| crystal | symmetry | system | method | remark | result |
|---|---|---|---|---|---|
| aqueous-phase [Sc(H3SiO4)2(H2O)4]+ | - | octahedral, singlet, ligand bound by 2 O, protonated at O ×6; ligand, in any protonation state: silicate | B3LYP-D4/C-PCM with 12 explicit outer waters | - | mean bond length from Sc to the ligand's O 1.977 Å; mean bond length from Sc to water 2.226 Å; number of hydrogen bonds donated to the outer waters 10; number of hydrogen bonds accepted from the outer waters 6 |
| amorphous In-Ga oxide (In:Ga = 2:1) | - | O atom (bonded to 2 In and 1 Ga; 3.89 Å from the defect) at an O vacancy holding one H (charge +1; as H on metal; the missing O was bonded to 1 In and 2 Ga; nearest metals Ga at 1.9 Å, Ga at 2.5 Å, In at 2.6 Å, In at 2.9 Å and Ga at 3.6 Å) | LAK on r2SCAN geometries | such values missed their lab check; a learned potential made the glass | quadrupole coupling C_Q of ¹⁷O 5.04 MHz |
| diamond-cubic Ge | - | S(Ge)-O(i) associate, at the measured lattice, charge +2, Cs symmetry, local vibrational mode: the 3rd highest of 3 | DFT-r2SCAN | - | isotope shift of the harmonic wavenumber (³⁴S in place of ³²S at the defect's S) -5.6 cm-1 |
| Ru atom dissolved interstitially in amorphous SrTiO3 | - | charge +4, Fermi level at mid-gap, mean over cells' lowest sites | PBEsol on r2SCAN geometries | not checked against measurements; a learned potential made the glass; this method may prefer other sites | solution energy (against bulk Ru) 3.12 eV; solution energy (against a free Ru atom) -4.65 eV |
| reaction Ir(C2H4)2(acac)* + H* → Ir(C2H4)2* + Hacac* on Ir(100) | - | Hacac: acetylacetone (enol), acac: acetylacetonate | harmonic transition-state theory on optB88-vdW//rev-vdW-DF2 | the same calculation in rev-vdW-DF2 missed its lab check on barriers; a bond is so stretched that an adsorbate may be little more than its pieces; the saddle is only one stage's, and another may be higher; DFT didn't follow the whole path; an earlier saddle may be higher | log10 of the backward rate constant in s⁻¹ (300 °C, per site at unit coverages) -3.2 |
| amorphous InGaZnO4 with 6.9 OH/nm² | - | band of the O-H stretch of weakly hydrogen-bonded OH bonded to two Zn (one mode per cell) at the reacting site before the step O-H* + O-SiH3* → (O)2SiH2* + H2 (earlier: SiH3(NiPr2) binds at O-H and loses NiPr2 as HNiPr2), 1.2 nm² cell | DFT-PBEsol | not checked against measurements; one small patch, and a learned potential made the glass | infrared intensity (per cell, field normal to the surface) 17 km/mol |
| indium zinc oxide (amorphous, 1 In per 3 Zn) | - | O atom (bonded to 4 Zn at 1.93 to 2.03 Å), defect-free, quenched sample 7 | DFT-r2SCAN | such values missed their lab check; a learned potential made the glass | quadrupole coupling C_Q of ¹⁷O -2.09 MHz; field-gradient asymmetry η 0.62 |
| Si | Fd-3m | interstitial Ag at the Frank partial of interstitial type, Burgers vector 1/3⟨111⟩, line along ⟨110⟩, fault plane (111), core structure: 5/7 ring, with every atom fourfold, one defect per 15.4 Å of line | HSE06 on r2SCAN geometries | the same calculation in r2SCAN missed its lab check | binding energy to the dislocation (positive if they attract, Fermi level 0.19 eV above the valence band) 0.94 eV; binding energy to the dislocation (positive if they attract, Fermi level 0.8 eV above the valence band) 1.17 eV |